First-principles data

Within HSE06 hybrid DFT, a Ge dangling bond (backed by three Ge) near the interface of Al2O3 on Ge(001) (0.5 Å into the Ge from interface 2, the lower (001) face of Ge against Al2O3) (remark: one site in one model; one charge is only metastable; this method failed its lab check on Si and SiC) is found to have a transition level above valence band of Ge (+1/0) of -0.33 eV, a transition level below conduction band of Ge (+1/0) of 0.99 eV, a transition level above valence band of amorphous Al2O3 (+1/0) of 1.93 eV and a transition level below conduction band of amorphous Al2O3 (+1/0) of 3.51 eV.

a Ge dangling bond (backed by two Ge and one O) with P in place of the Ge near the interface of HfO2 on Ge(001) (0.3 Å into the Ge from interface 2, the lower (001) face of Ge against HfO2) was studied in HISS (remark: one site in one model; one charge is only metastable; includes a wider rearrangement of the stack; the same calculation in HSE06 missed its lab check), where its transition level above valence band of Ge (0/-2) equals 0.95 eV.

Within HISS, an O vacancy near the interface of GeO2 on Ge(001) (4.9 Å into the amorphous GeO2 from interface 2, at a site bonded to 2 Ge) (remark: one site in one model; one charge is only metastable; the same calculation in HSE06 missed its lab check) is found to have a transition level above valence band of Ge (0/-1) of 1.46 eV.